{"compound": "monoclinic BaCu₈Mg₂V₆O₂₆", "space_group": "Pm", "method": "r2SCAN", "mean atomic volume [Å^3/atom]": 12.3}
{"compound": "monoclinic Sn₂Te₅", "space_group": "C2/m", "method": "HSE06", "computed E_g^dir [eV]": 0.80, "computed E_g^SOC [eV]": 0.31, "computed SOC-corrected minimum direct gap [eV]": 0.78}